Calculated properties

compound & symmetry & functional & result \\
\hline
hexagonal CuRh4La & No. 187 & r2SCAN meta-GGA & La 5d orbital occupancy per atom 2.1; EF-referenced center of mass of the occupied La 5d partial DOS -2.55 eV; La 4f orbital occupancy per atom 0.2; EF-referenced center of mass of the occupied La 4f partial DOS -1.83 eV; Rh 4d orbital occupancy per atom 8.2; EF-referenced center of mass of the occupied Rh 4d partial DOS -2.49 eV \\
orthorhombic Co2YGeC & No. 63 & r2SCAN meta-GGA & Y 4d orbital occupancy per atom 2.1; Co 3d orbital occupancy per atom 7.8; EF-referenced center of mass of the occupied Co 3d partial DOS -2.28 eV; Ge 4s orbital occupancy per atom 1.4; EF-referenced center of mass of the occupied Ge 4s partial DOS -9.58 eV; Ge 4p orbital occupancy per atom 3.1 \\
TiZnAl & P-6m2 & r2SCAN meta-GGA & Ti 3d orbital occupancy per atom 3.1; EF-referenced center of mass of the occupied Ti 3d partial DOS -1.52 eV; Zn 3d orbital occupancy per atom 9.9; EF-referenced center of mass of the occupied Zn 3d partial DOS -7.71 eV; Al 3p orbital occupancy per atom 2.9; EF-referenced center of mass of the occupied Al 3p partial DOS -3.28 eV \\
tetragonal Ga2Zn6La & No. 123 & r2SCAN meta-GGA & La 5d orbital occupancy per atom 2.5; EF-referenced center of mass of the occupied La 5d partial DOS -2.52 eV; La 4f orbital occupancy per atom 0.2; EF-referenced center of mass of the occupied La 4f partial DOS -1.52 eV; Zn 3d orbital occupancy per atom 10; EF-referenced center of mass of the occupied Zn 3d partial DOS -7.92 eV \\
tetragonal In4LaCa3 & No. 123 & r2SCAN meta-GGA & La 5d orbital occupancy per atom 2.2; EF-referenced center of mass of the occupied La 5d partial DOS -1.74 eV; La 4f orbital occupancy per atom 0.1; EF-referenced center of mass of the occupied La 4f partial DOS -0.98 eV; In 5s orbital occupancy per atom 1.5; EF-referenced center of mass of the occupied In 5s partial DOS -5.33 eV \\
Ca2ScAg3 & P4/mmm & r2SCAN meta-GGA & Sc 3d orbital occupancy per atom 1.9; EF-referenced center of mass of the occupied Sc 3d partial DOS -1.68 eV; Ag 4d orbital occupancy per atom 9.8; EF-referenced center of mass of the occupied Ag 4d partial DOS -5.16 eV \\
hexagonal AlTa3B8 & No. 191 & r2SCAN meta-GGA & Ta 5d orbital occupancy per atom 3.9; EF-referenced center of mass of the occupied Ta 5d partial DOS -4.80 eV; Al 3p orbital occupancy per atom 1.4; EF-referenced center of mass of the occupied Al 3p partial DOS -8.98 eV; B 2p orbital occupancy per atom 2.6; EF-referenced center of mass of the occupied B 2p partial DOS -6.51 eV \\
monoclinic GaAcSrS4 & No. 11 & r2SCAN+rVV10 & S 3p orbital occupancy per atom 4.8; barycentre of the filled part of the S 3p band referenced to the valence band edge Ev -2.09 eV \\
monoclinic ZrMnLa2S6 & No. 14 & r2SCAN meta-GGA & S 3p orbital occupancy per atom 4.8; barycentre of the filled part of the S 3p band referenced to the valence band edge Ev -2.63 eV \\
orthorhombic ZnAgSb & No. 39 & r2SCAN meta-GGA & Ag 4d orbital occupancy per atom 9.9; EF-referenced center of mass of the occupied Ag 4d partial DOS -5.17 eV; Zn 3d orbital occupancy per atom 10; EF-referenced center of mass of the occupied Zn 3d partial DOS -7.94 eV; Sb 5s orbital occupancy per atom 1.8; EF-referenced center of mass of the occupied Sb 5s partial DOS -9.91 eV \\
orthorhombic TaSeS2 & No. 62 & r2SCAN meta-GGA & Ta 5d orbital occupancy per atom 3.6; Se 4p orbital occupancy per atom 4.2; EF-referenced center of mass of the occupied Se 4p partial DOS -3.43 eV; S 3p orbital occupancy per atom 4.4; EF-referenced center of mass of the occupied S 3p partial DOS -3.73 eV \\
Ca2Au4Al3 & Cmce & r2SCAN meta-GGA & Au 5d orbital occupancy per atom 9.7; EF-referenced center of mass of the occupied Au 5d partial DOS -5.35 eV; Al 3p orbital occupancy per atom 2.6; EF-referenced center of mass of the occupied Al 3p partial DOS -3.46 eV \\
hexagonal ZnCu6Mg6 & No. 191 & r2SCAN meta-GGA & Cu 3d orbital occupancy per atom 9.8; EF-referenced center of mass of the occupied Cu 3d partial DOS -3.27 eV; Zn 3d orbital occupancy per atom 10; EF-referenced center of mass of the occupied Zn 3d partial DOS -7.43 eV \\
monoclinic Bi14Cd8Ba11 & No. 12 & r2SCAN+rVV10 & Ba 5p orbital occupancy per atom 6.0; EF-referenced center of mass of the occupied Ba 5p partial DOS -14.09 eV; Cd 4d orbital occupancy per atom 10; EF-referenced center of mass of the occupied Cd 4d partial DOS -9.12 eV; Bi 6s orbital occupancy per atom 1.9; EF-referenced center of mass of the occupied Bi 6s partial DOS -10.62 eV \\
tetragonal RhMnZrHf & No. 99 & r2SCAN meta-GGA & Rh 4d orbital occupancy per atom 8.3; EF-referenced center of mass of the occupied Rh 4d partial DOS -3.22 eV \\
tetragonal ReTi2B2 & No. 127 & r2SCAN meta-GGA & Ti 3d orbital occupancy per atom 2.8; EF-referenced center of mass of the occupied Ti 3d partial DOS -2.37 eV; Re 5d orbital occupancy per atom 5.9; EF-referenced center of mass of the occupied Re 5d partial DOS -2.62 eV; B 2p orbital occupancy per atom 2.7; EF-referenced center of mass of the occupied B 2p partial DOS -3.36 eV \\
trigonal Mg2SrP2 & No. 164 & r2SCAN meta-GGA & P 3p orbital occupancy per atom 5.0; barycentre of the filled part of the P 3p band referenced to the valence band edge Ev -1.60 eV \\
monoclinic Zn6Pt2Rh & No. 12 & r2SCAN meta-GGA & Rh 4d orbital occupancy per atom 8.8; EF-referenced center of mass of the occupied Rh 4d partial DOS -2.14 eV; Pt 5d orbital occupancy per atom 9.4; EF-referenced center of mass of the occupied Pt 5d partial DOS -3.58 eV; Zn 3d orbital occupancy per atom 10; EF-referenced center of mass of the occupied Zn 3d partial DOS -7.59 eV \\
C16H14O4 & Cc & r2SCAN+rVV10 & C 2p orbital occupancy per atom 2.7; barycentre of the filled part of the C 2p band referenced to the valence band edge Ev -4.92 eV; H 1s orbital occupancy per atom 0.7; barycentre of the filled part of the H 1s band referenced to the valence band edge Ev -5.69 eV; O 2p orbital occupancy per atom 4.5; barycentre of the filled part of the O 2p band referenced to the valence band edge Ev -3.82 eV \\
CeYbAl2O6 & Imm2 & r2SCAN+U & Yb 4f orbital occupancy per atom 13.3; EF-referenced center of mass of the occupied Yb 4f partial DOS -1.46 eV; Al 3p orbital occupancy per atom 0.6; EF-referenced center of mass of the occupied Al 3p partial DOS -5.80 eV; O 2p orbital occupancy per atom 5.0; EF-referenced center of mass of the occupied O 2p partial DOS -4.12 eV \\
Y6Ir5Ga7 & P63/mcm & r2SCAN meta-GGA & Ga 4p orbital occupancy per atom 2.3; EF-referenced center of mass of the occupied Ga 4p partial DOS -3.13 eV \\
La2MgAu3Ga4 & P-4m2 & r2SCAN meta-GGA & Ga 4s orbital occupancy per atom 1.3; EF-referenced center of mass of the occupied Ga 4s partial DOS -6.39 eV; Ga 4p orbital occupancy per atom 2.5; EF-referenced center of mass of the occupied Ga 4p partial DOS -2.63 eV \\
tetragonal Ga4Zn3AgBa2 & No. 115 & r2SCAN meta-GGA & Ba 5p orbital occupancy per atom 6.0; EF-referenced center of mass of the occupied Ba 5p partial DOS -13.36 eV; Ag 4d orbital occupancy per atom 9.8; EF-referenced center of mass of the occupied Ag 4d partial DOS -5.08 eV; Zn 3d orbital occupancy per atom 10; EF-referenced center of mass of the occupied Zn 3d partial DOS -7.29 eV \\
Sc2MgAu4In & R-3m & r2SCAN meta-GGA & Sc 3d orbital occupancy per atom 2.0; EF-referenced center of mass of the occupied Sc 3d partial DOS -2.52 eV; Au 5d orbital occupancy per atom 9.7; EF-referenced center of mass of the occupied Au 5d partial DOS -5.09 eV; In 5s orbital occupancy per atom 1.3; EF-referenced center of mass of the occupied In 5s partial DOS -6.10 eV \\